TiN(001)/ZrO2(010)/TiN(001) heterostructure with ZrO2 in the monoclinic phase, mean line of the regular N atoms inside the electrode in a stack by PBEsol on r²SCAN geometries (remark: one small model of the interface; the stack has a lower, rebuilt form) -> standard deviation over atoms of the initial-state N 1s shift 0.03 eV